## O interstitial near the amorphous Al2O3/monolayer MoS2 interface, 2.1 Å into the amorphous Al2O3 layer from interface #1, charge-+2 geometry bonded to 1 Al + 1 O, charge--2 geometry bonded to 2 Al + 1 H
r2SCAN+rVV10 results
remark: one site in one model; shallow levels aren't counted; includes a wider rearrangement of the stack; the defect moves or rebonds away from this site
thermodynamically stable charge state for a Fermi energy at the VBM of single-layer MoS2: 2 e
lowest-energy charge state when the Fermi level is at the conduction band edge of the MoS2 monolayer: -2 e